First-principles data

MgTlAlSeTe3 [#1] by DFT-PBEsol → atomic volume 31.5 Å^3/atom
Zr8Pt2AgAu [#139], (100) plane strained biaxially by -1.6% by MACE-MPA-0 (machine-learned potential) (remark: without LO-TO splitting) → top zone-centre optical mode 219 1/cm
PtSbTe [Pmn21] by PET-OMat-S (machine-learned potential) → lowest q = 0 optical phonon frequency ν_opt (minus sign if imaginary) 53.46 1/cm
MoMn2Al [#225], (001) plane strained biaxially by -1.5% by LAK (remark: doubtful) → net magnetic moment μ 1.34 μB per atom
HfNbCSn [#187] by rev-vdW-DF2 → enthalpy of formation -0.66 eV atom⁻¹
SnCdSeTe [#186] by DFT (LDA) (remark: without LO-TO splitting) → top zone-centre optical mode 200 1/cm
Li3CeBi2 [#164], (10-10) plane strained biaxially by -0.75% by DFT-r2SCAN → net magnetic moment μ 0.17 μB per atom
ordered Si0.5Ge0.5 [#95], under uniaxial strain of +1.2% in the [001] direction by DFT-HSE06 → calculated minimum direct band gap 1.024 eV